crystal, symmetry, case, theory, calculated VBM–CBM gap [eV], measured
potassium hexabromoselenate(IV), No. 225, +2% uniaxial deformation along [111], GLLB-SC, 3.01, -
MgPbF4, No. 31, -, HSE06@PBE, 5.78, -
sodium metaniobate, No. 161, -, RPBE, 2.63, "NaNbO3 (perovskite, Pbcm): band gap 3.3 eV"
V3SeI7, P63mc, at 2 GPa, PBE+D3(BJ), 0.20, -
RuVO4, No. 65, -, LAK, 0.00, -
ZrTi2Si2Ge, Cmmm, +0.75% uniaxial strain along [100], rSCAN, 0.00, -
PbSi4C2Ge3, R3m, -, r2SCAN, 0.00, -
EuGe2-type barium silicide, -, "(0001) biaxial strain, ε = -3%", revPBE, 0.00, "unstrained BaSi2 (orthorhombic): band gap 1.3 eV (polycrystal, resistivity vs temperature)"